First-principles data

1. CsCl-type ruthenium monoaluminide, Sc<sub>Ru</sub>, 1 in 16: DFT-PBEsol DOS within ~0.4 eV of E<sub>F</sub> 0.764 states/eV per atom
2. ZnCd<sub>5</sub>Se<sub>3</sub>Te<sub>2</sub>S in Pm, #6: DFT-PBEsol (remark: doubtful: the gap is so narrow that the bands may be inverted) hole effective mass (harmonic mean over directions) 0.128 m_0